[DFT (r2SCAN)] AuMg2Ba(001) surface [Cmcm], 8.4 Å slab: E_surf = 0.7 J m⁻²
[hybrid DFT (HSE06)] PoGa2Se4(101) surface [I4/m], 9.7 Å slab: E_surf = 0.3 J m⁻²